Within HSE, a neutral Ge vacancy (site 1 of 2) in Y8Ge5Sn [I-4] (28-atom cell, from the pure elements) (remark: doubtful: it includes the strain energy of another functional's geometry) is found to have an E_f of 3.42 eV.
Within GAM, a neutral magnesium vacancy in MgFe₂ [Fd-3m, cubic] (24-atom cell, Mg-rich) (remark: doubtful: it includes the strain energy of another functional's geometry) is found to have an E_f of 3.00 eV.
A neutral interstitial copper atom in Gd₃AlO₆ [Cmc2₁, orthorhombic] (40-atom cell, from the pure elements) was studied in MACE-MPA-0 (machine-learned potential), where its E_f equals 3.15 eV.
A neutral silver-on-magnesium antisite defect in Mg₂Sc₃Ag₃ [P-1, triclinic] (32-atom cell, from the pure elements) was studied in PET-OMat-S (machine-learned potential), where its E_f equals -0.26 eV.
Within BEEF-vdW, a neutral zinc-on-rhodium antisite defect in Rh₄CuZnGa₂ [P4/mmm, tetragonal] (32-atom cell, from the pure elements) (remark: doubtful: it includes the strain energy of another functional's geometry) is found to have an E_f of 0.49 eV.
Within vdW-DF2, a neutral interstitial carbon atom in MnAgZn [P4/nmm, tetragonal] (24-atom cell, from the pure elements) (remark: doubtful: it includes the strain energy of another functional's geometry) is found to have an E_f of 3.14 eV.
A neutral cobalt-on-molybdenum antisite defect (site 2 of 2) in Mo₂Rh₃Co₃ [P-6m2, hexagonal] (24-atom cell, from the pure elements) was studied in r2SCAN+rVV10, where its E_f equals 0.38 eV.
A neutral magnesium vacancy (next to 2 Bi, 4 Mg and 6 Sn) in Mg₆Sn₅Bi [C2/m, monoclinic] (24-atom cell, from the pure elements) was studied in PET-MAD-S 1.6 (machine-learned potential) (remark: doubtful: it relaxed to a cell whose proportions differ from the given one's by over 8%), where its E_f equals 0.38 eV.
Within r²SCAN, a neutral magnesium vacancy (site 4 of 4) in Mg₉In₂Sn [P4/mmm, tetragonal] (24-atom cell, from the pure elements) is found to have an E_f of 0.75 eV.
A neutral nickel-on-iridium antisite defect in IrRh₂NiAl₄ [R-3m, rhombohedral] (32-atom cell, from the pure elements) was studied in vdW-DF-cx (remark: doubtful: it includes the strain energy of another functional's geometry), where its E_f equals 0.67 eV.
Within r2SCAN+SOC, a neutral Ir vacancy (next to 12 Ir) in Ir3Rh [P4/mmm] (32-atom cell, Ir-rich) is found to have an E_f of 1.58 eV.
A neutral gold-on-indium antisite defect in Au₂InAl₃ [P-4m2, tetragonal] (24-atom cell, from the pure elements) was studied in SCAN+rVV10 (remark: doubtful: it includes the strain energy of another functional's geometry), where its E_f equals 0.50 eV.
A neutral Cu vacancy (site 2 of 2) in WPd5Cu4 [P4/mmm] (40-atom cell, from the pure elements) was studied in GGA-PBEsol, where its E_f equals 1.47 eV.
A neutral cesium-on-potassium antisite defect in Cs₂K₂HgAs₂ [R-3m, rhombohedral] (28-atom cell, from the pure elements) was studied in MS-B86bl (remark: doubtful: it includes the strain energy of another functional's geometry), where its E_f equals 0.15 eV.
Within GGA-PBEsol, a neutral nitrogen vacancy in Mg₆In₂N [P4/mmm, tetragonal] (36-atom cell, from the pure elements) is found to have an E_f of 1.68 eV.
Within GGA-PBEsol, a neutral strontium-on-indium antisite defect in SrInBi₂ [P4/mmm, tetragonal] (32-atom cell, from the pure elements) (remark: doubtful) is found to have an E_f of -1.03 eV.